Simulation summary

At the r2SCAN meta-GGA level, N on O's site next to Y on Zr's site in monoclinic ZrO2 [P21/c] (charge +1, at a 3-fold site of O, C1 symmetry) shows a d(N–O) at the defect of 1.391 Å and a net integrated spin magnetization of 1 Bohr magnetons.

According to r2SCAN meta-GGA, Mg on Al's site next to N on O's site in theta-Al2O3 [C2/m] (charge +1, at a 3-fold site of O, C1 symmetry) has a d(N–O) at the defect of 1.401 Å and a net integrated spin magnetization of 1 Bohr magnetons.